Simulation summary

Within PBEsol, orthorhombic Al2In2PAs2Sb (No. 65) (remark: doubtful: the cell and its end members may not have kept one structure) is found to have a formation energy referenced to the Cmmm phases of In4PAs2Sb and Al4PAs2Sb of 62.22 meV atom⁻¹.